amorphous-phase GeSe, reaction Ge-Se + CH3OH → Ge-OCH3 + H-Se of one molecule with one Ge-Se bond, averaged over 3 representative bonds / rev-vdW-DF2 on r²SCAN+rVV10 geometries (remark: barely checked against measurements; a learned potential made the glass; probably about 0.2 eV too low, to judge by coupled cluster on molecules; many such bonds gave no path; at some sites a higher saddle may lie on the way) / activation barrier (from the molecule's lowest state beside the bond) 2.09 eV
amorphous InGaO_x (In/Ga = 1/2), In atom (bonded to 6 O at 2.10 to 2.25 Å), pristine structure from quench run 8 / r²SCAN with semicore states (remark: such values missed their lab check, which had only other elements; a learned potential made the glass) / quadrupole coupling C_Q of ¹¹⁵In 184 MHz
bare Ag(111), ordered monolayer of the phosphonic acid C12H11O3P (R-PO(OH)2 → RPO3H* + ½ H2, R = biphenyl-4-yl), 3.47 molecules per nm², 1 per cell / optB88-vdW on rev-vdW-DF2 geometries (remark: not checked against measurements; noisy by about 0.05 eV) / work function of the uncoated surface 4.82 eV
H-terminated Ge(100)-(2×1) (one H per dimer atom), etch step (*Ge)2(*GeH)Ge(OH) + HF(g) → (*Ge)2GeF(OH) + *GeH2 (HF breaking the Ge-Ge dimer bond), 1.28 nm² supercell / r²SCAN+rVV10 / zero-point correction to the activation barrier (from the adsorbed state) -0.08 eV / zero-point correction to the transition-state energy (relative to the separated reactants) 0.01 eV / zero-point correction to the adsorption energy before reaction 0.09 eV / zero-point correction to the reaction energy (from the separated reactants to the product) 0.01 eV
amorphous GaZnO_x (Ga/Zn = 2/1), Ga atom (bonded to 4 O; 2.88 Å from the defect) at interstitial H (charge -1; as H on metal; nearest metals Ga at 1.6 Å, Ga at 2.5 Å, Ga at 2.9 Å, Ga at 3.0 Å and Ga at 3.2 Å) / DFT-r2SCAN (remark: such values missed their lab check; a learned potential made the glass; usually not the lowest form at this charge) / quadrupole coupling C_Q of ⁷¹Ga 13.1 MHz / field-gradient asymmetry η 0.37
InAlP2 (P-4m2) with Te on 1.56% of the P sites (3.4×10²⁰ cm⁻³), ordered alloy, periodic array of neutral dopants, at the undoped r2SCAN lattice, no spin-orbit coupling / LAK on r²SCAN geometries (remark: not checked against measurements) / Fermi level above the conduction band edge (undoped host with as many electrons in rigid bands) 0.172 eV / density of states at the Fermi level (undoped host with as many electrons in rigid bands) 3.7e+21 per eV per cm³
H-covered Ge(001)-2×1, neutral Bi atom on Ge's site, 1.28 nm² cell / r²SCAN+rVV10 (remark: this method missed its lab check; includes a rearrangement of the surface) / segregation energy from the ninth atomic layer to the top atomic layer (negative if favourable) -0.33 eV
elementary step *Hf(NH2)Cl → *Hf(HCl)(NH) on the Hf/N-terminated (100) surface of HfN / optB88-vdW//rev-vdW-DF2 (remark: the same calculation in rev-vdW-DF2 missed its lab check) / activation barrier from the adsorbed reactant 3.60 eV